DFT results

Calculations on B at the coincidence interface of Ir(111) with N-terminated wurtzite AlN(000-1) (substituting on the most open Ir site, one solute atom per 0.77 nm², matched at 4:3 surface cells, rotated by 30°, AlN strained by 1% and 1%) with r2SCAN meta-GGA (remark: not checked against measurements; an idealized interface, with no sites tried inside the AlN; the solute relaxes over 1 Å off that site) yield a segregation energy from an interstitial site in bulk Ir (negative if bound) of -1.25 eV.